Computed values

MACE-MPA-0 (machine-learned potential) gives HfZrAl3 (C2) (4 + 4 superlattice) a heat of formation of -0.47 eV/atom.
PBEsol predicts that Ru4HgCdP2 (#38) ((1,1) superlattice) has a heat of formation of -0.25 eV/atom.
r2SCAN gives Hf3Si (#223) a heat of formation of -0.24 eV/atom.
PET-MAD-S 1.6 (machine-learned potential) gives CuZr2AsP (#156) ((4,4) superlattice) a heat of formation of -1.08 eV/atom.
AM05 predicts that PbAg2Se3 (#36) (remark: doubtful: it includes the strain energy of another functional's geometry) has a heat of formation of -0.09 eV/atom.
HSE06 predicts that PbCdP2 (#122) (remark: doubtful: it includes the strain energy of another functional's geometry) has a heat of formation of 0.06 eV/atom.
r2SCAN predicts that In3Au2 (#164) has a heat of formation of -0.23 eV/atom.
vdW-DF-cx predicts that TaNb (R-3m) (remark: doubtful: it includes the strain energy of another functional's geometry) has a heat of formation of 0.15 eV/atom.
MACE-MPA-0 (machine-learned potential) gives Ga4PN2Sb (#82) a heat of formation of -0.12 eV/atom.
r2SCAN gives GaOs4 (#87) a heat of formation of 0.23 eV/atom.
vdW-DF-cx predicts that Pt3Ni3Ti4 (#38) ((1,1) superlattice) (remark: doubtful: it includes the strain energy of another functional's geometry) has a heat of formation of -0.67 eV/atom.
PBEsol predicts that Sc2SeSF2 (#11) ((2,2) superlattice) has a heat of formation of -2.71 eV/atom.
MS0 predicts that FeTa4P (#124) (remark: doubtful: it includes the strain energy of another functional's geometry) has a heat of formation of -0.35 eV/atom.
vdW-DF2 predicts that Sc4SbAsS2 (#166) ((1,1) superlattice) (remark: doubtful: it includes the strain energy of another functional's geometry) has a heat of formation of -1.53 eV/atom.
r2SCAN+D3(BJ) gives GaInPSb (#17) (remark: doubtful: it includes the strain energy of another functional's geometry) a heat of formation of -0.25 eV/atom.
rSCAN gives SnZrS2Te2 (#9) (remark: doubtful: it includes the strain energy of another functional's geometry) a heat of formation of -0.81 eV/atom.